DFT results

hydroxylated α-cristobalite SiO2(101) (single silanols, 4.9 OH/nm²), band of the Si-O stretch of OH bonded to Si (mixed with the bend of OH bonded to Si; motion of the slab's own bonds; 5 modes per cell) at the reacting site before the step O-SiMe3* + SiCl4 → O-SiCl3* + SiMe3Cl (earlier: SiMe3(NMe2) binds at O-H and loses NMe2 as HNMe2), slab model with a cell area of 1.6 nm² by r2SCAN+rVV10 (remark: not checked against measurements) → IIR per cell (E ⊥ surface) 430 km/mol